First-principles data

trigonal NbRu<sub>2</sub>VN<sub>4</sub> in #156 was studied in DFT (r2SCAN), where its N(E) within ~0.2 eV of E<sub>F</sub> equals 0.570 states/eV per atom.
orthorhombic TiBr<sub>2</sub>Cl in #38 was studied in r²SCAN+D3(BJ), where its volume per atom equals 27 Å3/atom.
Within MACE-MPA-0 (machine-learned potential), orthorhombic SnGe<sub>3</sub>C in #44 is found to have a volume per atom of 19 Å3/atom.
Within r²SCAN+SOC, WAl5 in R32 is found to have a N(E) within ~0.2 eV of E<sub>F</sub> of 0.250 states/eV per atom.